Calculated properties

| Compound | System | Method | Remark | Total electron ionization cross section at 70 eV [Å²] | Total electron ionization cross section at 100 eV [Å²] | Total electron ionization cross section at 200 eV [Å²] | Total electron ionization cross section at 500 eV [Å²] | Total electron ionization cross section at 1000 eV [Å²] |
|---|---|---|---|---|---|---|---|---|
| gaseous Mg(OH)(dmap) | name: (1-dimethylamino-2-propoxo)(hydroxo)magnesium | binary-encounter-Bethe (BEB) theory on G0W0 levels//ωB97X-D3(BJ) | not checked against measurements | 23.0 | 22.6 | 18.1 | 10.7 | 6.53 |
| gaseous Mg(NHMe)2 | name: bis(methylamido)magnesium | binary-encounter-Bethe (BEB) theory on G0W0 levels//ωB97X-D3(BJ) | not checked against measurements | 15.1 | 14.5 | 11.2 | 6.49 | 3.90 |
| gaseous SnCl2I | name: dichloroiodotin | binary-encounter-Bethe (BEB) theory on G0W0 levels//ωB97X-D3(BJ) | not checked against measurements | 16.1 | 14.9 | 11.0 | 6.07 | 3.59 |
| gaseous SeO(OH) | name: hydroxooxoselenium | binary-encounter-Bethe (BEB) theory on G0W0 levels//ωB97X-D3(BJ) | not checked against measurements | 7.14 | 7.15 | 5.92 | 3.59 | 2.20 |
| gaseous Ti(NHMe)4 | name: tetrakis(methylamido)titanium | binary-encounter-Bethe (BEB) theory on G0W0 levels//ωB97X-D3(BJ) | not checked against measurements | 28.5 | 27.7 | 22.0 | 12.9 | 7.84 |
| gaseous InMe3(PH3) | name: trimethyl(phosphine)indium | binary-encounter-Bethe (BEB) theory on G0W0 levels//ωB97X-D3(BJ) | not checked against measurements | 20.2 | 19.3 | 15.1 | 8.83 | 5.36 |
| gaseous CoCl2(NHMe2) | name: dichloro(dimethylamine)cobalt | binary-encounter-Bethe (BEB) theory on G0W0 levels//ωB97X-D3(BJ) | not checked against measurements | 18.0 | 17.9 | 14.8 | 9.06 | 5.60 |
| gaseous AlF(NH2) | name: amidofluoroaluminium | binary-encounter-Bethe (BEB) theory on G0W0 levels//ωB97X-D3(BJ) | not checked against measurements | 6.77 | 6.67 | 5.44 | 3.28 | 2.01 |
| gaseous Ir(NO) | name: nitrosyliridium | binary-encounter-Bethe (BEB) theory on G0W0 levels//ωB97X-D3(BJ) | not checked against measurements | 11.3 | 11.0 | 8.84 | 5.30 | 3.24 |
| gaseous HfCpBr3 | name: tribromo(cyclopentadienyl)hafnium | binary-encounter-Bethe (BEB) theory on G0W0 levels//ωB97X-D3(BJ) | not checked against measurements | 28.5 | 27.0 | 20.6 | 11.8 | 7.05 |
| gaseous SiF3(OPh) | name: trifluoro(phenoxy)silane | binary-encounter-Bethe (BEB) theory on G0W0 levels//ωB97X-D3(BJ) | not checked against measurements | 19.4 | 19.6 | 16.5 | 10.2 | 6.29 |
| gaseous IrHF | name: fluorohydridoiridium | binary-encounter-Bethe (BEB) theory on G0W0 levels//ωB97X-D3(BJ) | not checked against measurements; a ground state's spin is unsure | 8.56 | 8.49 | 7.06 | 4.33 | 2.68 |
| gaseous GaCl(OH2) | name: aquachlorogallium | binary-encounter-Bethe (BEB) theory on G0W0 levels//ωB97X-D3(BJ) | not checked against measurements | 9.58 | 9.30 | 7.54 | 4.66 | 2.93 |
| gaseous SnBrI | name: bromoiodotin | binary-encounter-Bethe (BEB) theory on G0W0 levels//ωB97X-D3(BJ) | not checked against measurements | 14.3 | 13.0 | 9.26 | 5.01 | 2.93 |
| gaseous MoFCl4 | name: tetrachlorofluoromolybdenum | binary-encounter-Bethe (BEB) theory on G0W0 levels//ωB97X-D3(BJ) | not checked against measurements | 19.0 | 18.5 | 14.7 | 8.64 | 5.24 |
| gaseous Rh(hfac)(CO) | name: carbonyl(hexafluoroacetylacetonato)rhodium | binary-encounter-Bethe (BEB) theory on G0W0 levels//ωB97X-D3(BJ) | not checked against measurements | 26.3 | 27.4 | 24.1 | 15.4 | 9.70 |
| gaseous AlCl(SMe) | name: chloro(methanethiolato)aluminium | binary-encounter-Bethe (BEB) theory on G0W0 levels//ωB97X-D3(BJ) | not checked against measurements | 13.9 | 13.0 | 9.68 | 5.41 | 3.21 |
| gaseous YCp2Br | name: bromobis(cyclopentadienyl)yttrium | binary-encounter-Bethe (BEB) theory on G0W0 levels//ωB97X-D3(BJ) | not checked against measurements | 33.1 | 31.6 | 24.5 | 14.1 | 8.50 |
| gaseous ScCl2(NiPr2) | name: dichloro(diisopropylamido)scandium | binary-encounter-Bethe (BEB) theory on G0W0 levels//ωB97X-D3(BJ) | not checked against measurements | 30.1 | 29.1 | 22.9 | 13.3 | 8.02 |
| gaseous Si(OH)3 | name: trihydroxosilicon | binary-encounter-Bethe (BEB) theory on G0W0 levels//ωB97X-D3(BJ) | not checked against measurements | 8.73 | 8.79 | 7.37 | 4.52 | 2.79 |
| gaseous BMe | name: methylboron | binary-encounter-Bethe (BEB) theory on G0W0 levels//ωB97X-D3(BJ) | not checked against measurements | 5.44 | 5.16 | 3.94 | 2.25 | 1.35 |
| gaseous VCl3(OSiMe3) | name: trichloro(trimethylsiloxo)vanadium | binary-encounter-Bethe (BEB) theory on G0W0 levels//ωB97X-D3(BJ) | not checked against measurements | 27.5 | 26.7 | 21.2 | 12.4 | 7.49 |
| gaseous Si(GeH3)(NMe2)3 | name: tris(dimethylamino)(germyl)silane | binary-encounter-Bethe (BEB) theory on G0W0 levels//ωB97X-D3(BJ) | not checked against measurements | 34.2 | 32.8 | 25.5 | 14.7 | 8.86 |
| gaseous BBr2I | name: dibromoiodoborane | binary-encounter-Bethe (BEB) theory on G0W0 levels//ωB97X-D3(BJ) | not checked against measurements | 15.4 | 14.2 | 10.5 | 5.80 | 3.43 |